DFT results

tetragonal intermetallic Ba<sub>2</sub>Zn<sub>7</sub>Ga (P-4m2) | r2SCAN | optical reflectivity R at 450 nm: 55 % | optical reflectivity R at 550 nm: 67 % | optical reflectivity R at 633 nm: 67 % | optical reflectivity R at 650 nm: 67 %
tetragonal intermetallic MgRh<sub>2</sub>Ga<sub>4</sub> (P4<sub>2</sub>/mnm) | r2SCAN | optical reflectivity R at 450 nm: 52 % | optical reflectivity R at 550 nm: 47 % | optical reflectivity R at 633 nm: 46 % | optical reflectivity R at 650 nm: 46 %
tetragonal intermetallic YZn<sub>2</sub>In<sub>2</sub> (I4/mmm) | r2SCAN | optical reflectivity R at 450 nm: 61 % | optical reflectivity R at 550 nm: 59 % | optical reflectivity R at 633 nm: 58 % | optical reflectivity R at 650 nm: 57 %
orthorhombic intermetallic YZrIr (Pnma) | r2SCAN | optical reflectivity R at 450 nm: 43 % | optical reflectivity R at 550 nm: 43 % | optical reflectivity R at 633 nm: 47 % | optical reflectivity R at 650 nm: 47 %
tetragonal intermetallic WMnIr<sub>2</sub> (P4/mmm) | r2SCAN | optical reflectivity R at 450 nm: 63 % | optical reflectivity R at 550 nm: 63 % | optical reflectivity R at 633 nm: 61 % | optical reflectivity R at 650 nm: 61 %
orthorhombic intermetallic SrZn<sub>5</sub> (Pnma) | r2SCAN | optical reflectivity R at 450 nm: 63 % | optical reflectivity R at 550 nm: 62 % | optical reflectivity R at 633 nm: 60 % | optical reflectivity R at 650 nm: 59 %
monoclinic intermetallic Ca<sub>8</sub>NiAg<sub>2</sub> (C2/m) | r2SCAN | optical reflectivity R at 450 nm: 62 % | optical reflectivity R at 550 nm: 71 % | optical reflectivity R at 633 nm: 71 % | optical reflectivity R at 650 nm: 71 %
YZrPt2 (P21/m) | r2SCAN | optical reflectivity R at 450 nm: 47 % | optical reflectivity R at 550 nm: 46 % | optical reflectivity R at 633 nm: 41 % | optical reflectivity R at 650 nm: 42 %
orthorhombic intermetallic Sc<sub>6</sub>Pd<sub>5</sub>In (Immm) | r2SCAN | optical reflectivity R at 450 nm: 28 % | optical reflectivity R at 550 nm: 35 % | optical reflectivity R at 633 nm: 49 % | optical reflectivity R at 650 nm: 52 %
tetragonal NiSr<sub>2</sub>O<sub>3</sub>F (I4mm) | r²SCAN+U | optical reflectivity R at 450 nm: 12 % | optical reflectivity R at 550 nm: 14 % | optical reflectivity R at 633 nm: 8 % | optical reflectivity R at 650 nm: 8 %
orthorhombic Sc<sub>3</sub>CS<sub>2</sub> (Immm) | r2SCAN | optical reflectivity R at 450 nm: 31 % | optical reflectivity R at 550 nm: 31 % | optical reflectivity R at 633 nm: 26 % | optical reflectivity R at 650 nm: 25 %
tetragonal intermetallic VFe<sub>4</sub>Co (P4/mmm) | r2SCAN | optical reflectivity R at 450 nm: 53 % | optical reflectivity R at 550 nm: 53 % | optical reflectivity R at 633 nm: 54 % | optical reflectivity R at 650 nm: 54 %
L12 Cu<sub>3</sub>Pd | r2SCAN | optical reflectivity R at 450 nm: 54 % | optical reflectivity R at 550 nm: 63 % | optical reflectivity R at 633 nm: 67 % | optical reflectivity R at 650 nm: 67 %
hexagonal hafnium palladium antimonide Hf<sub>6</sub>PdSb<sub>2</sub> (P-62m) | r2SCAN | optical reflectivity R at 450 nm: 50 % | optical reflectivity R at 550 nm: 52 % | optical reflectivity R at 633 nm: 57 % | optical reflectivity R at 650 nm: 58 %
trigonal intermetallic Sr<sub>2</sub>Pd<sub>4</sub>InSn (P-3m1) | r2SCAN | optical reflectivity R at 450 nm: 39 % | optical reflectivity R at 550 nm: 52 % | optical reflectivity R at 633 nm: 54 % | optical reflectivity R at 650 nm: 56 %
tetragonal barium magnesium palladium germanide Ba<sub>2</sub>MgPd<sub>4</sub>Ge<sub>3</sub> (P-4m2) | r2SCAN | optical reflectivity R at 450 nm: 36 % | optical reflectivity R at 550 nm: 54 % | optical reflectivity R at 633 nm: 58 % | optical reflectivity R at 650 nm: 59 %